Calculated properties

r2SCAN+rVV10//rev-vdW-DF2 predicts that the reaction BBB* → B2* + B* on Al-terminated γ-TiAl(110) (remark: the same calculation in rev-vdW-DF2 missed its lab check; the saddle has no imaginary mode on a rigid slab; the surface itself rearranges; the slab's lower magnetic state isn't used) has an activation barrier from the adsorbed reactant of 1.48 eV.
DFT (r2SCAN) predicts that Ca on Hf's site next to interstitial H in monoclinic HfO2 (space group P21/c) (charge -1, C1 symmetry) has a bond length H-O (at the defect) of 0.992 Å, a distance H···O (to the nearest acceptor that the defect's H faces) of 1.74 Å and a net spin moment of 0 μB.